First-principles data

crystal  space group  case  functional  result
MnCoSiO4  Pnma  -  PBE+U  unit-cell edge length a 10.37 Å; unit-cell edge length b 6.201 Å; lattice parameter c 4.942 Å
ordered Sr0.5Ca0.5RuO3  I-42m  uniaxial strain ∥ [110]: +1.5%  PBEsol  unit-cell edge length a 5.498 Å; lattice parameter c 7.648 Å; volumetric mass density 6.117 g/cm3; mean nearest-neighbour distance 2.048 Å; minimum distance from O to its nearest neighbors 1.912 Å; maximum first-shell bond length around oxygen 2.004 Å
FeCo3PtNi3  Pmm2  -1.2% uniaxial strain along [010]  PBEsol  unit-cell edge length a 2.547 Å; unit-cell edge length b 7.990 Å; lattice parameter c 4.386 Å; volumetric mass density 11.23 g/cm3; mean nearest-neighbour distance 2.438 Å; minimum distance from Co to its nearest neighbors 2.401 Å
SnMnBO4  Pnma  -  PBE+U  unit-cell edge length a 7.517 Å; unit-cell edge length b 5.880 Å; lattice parameter c 8.350 Å